crystal	space group	theory	result
MgAu$_2$C$_2$	P$\bar{3}$m1	PBEsol	N(E) within ~0.2 eV of E$_F$ 0.529 states/eV per atom
Ge5Si3	R3m	PET-OMat-S (machine-learned potential)	cell volume per atom 22.4 Å³/atom